First-principles data

We ran RPBE on LuOs2 (P63/mmc) (remark: not checked against measurements) and found that its spin-summed Fermi surface area is 28.4 Å⁻², its mean Fermi velocity vF is 3.30 ×10⁵ m/s and its density of states at the Fermi level is 1.09 states/(eV atom).
When cubic Laves phase Al2Lu (Fd-3m) is calculated with TASK (remark: not checked against measurements), the spin-summed Fermi surface area is 21.4 Å⁻², the mean Fermi velocity vF is 6.02 ×10⁵ m/s and the density of states at the Fermi level is 0.488 states/(eV atom).
When dimolybdenum nitride (I41/amd) is calculated with DFT-PBEsol (remark: not checked against measurements; the lattice has imaginary phonons at 295 K in one or more functionals), the spin-summed Fermi surface area is 39.6 Å⁻², the mean Fermi velocity vF is 4.46 ×10⁵ m/s and the density of states at the Fermi level is 0.744 states/(eV atom).
We ran r²SCAN (VASP) on iridium (remark: not checked against measurements) and found that its spin-summed Fermi surface area is 81.5 Å⁻², its mean Fermi velocity vF is 8.89 ×10⁵ m/s and its density of states at the Fermi level is 0.857 states/(eV atom).
When blue gold (AuIn2) is calculated with DFT-r2SCAN (remark: not checked against measurements), the spin-summed Fermi surface area is 27.5 Å⁻², the mean Fermi velocity vF is 13.0 ×10⁵ m/s and the density of states at the Fermi level is 0.332 states/(eV atom).
When B2Ir3Lu (P6/mmm) is calculated with DFT-PBEsol (remark: not checked against measurements; the lattice has imaginary phonons at 295 K in one or more functionals), the spin-summed Fermi surface area is 20.5 Å⁻², the mean Fermi velocity vF is 6.18 ×10⁵ m/s and the density of states at the Fermi level is 0.303 states/(eV atom).
We ran DFT-r2SCAN on AlPd (P213) (remark: not checked against measurements) and found that its spin-summed Fermi surface area is 16.6 Å⁻², its mean Fermi velocity vF is 6.70 ×10⁵ m/s and its density of states at the Fermi level is 0.246 states/(eV atom).
We ran TASK on trinickel silicide (Pm-3m) (remark: not checked against measurements) and found that its spin-summed Fermi surface area is 12.0 Å⁻², its mean Fermi velocity vF is 1.92 ×10⁵ m/s and its density of states at the Fermi level is 0.525 states/(eV atom).